Pt6Zn2N (Fm-3m) by GGA-PBEsol → calculated electronic band gap 0.00 eV